Calculations on NaO (P4/mmm) with PBE yield a N(E) within ~0.4 eV of E_F of 0.604 states/eV per atom and a relative energy E_rel (reference: P-62m structure) of 428.5 meV per atom.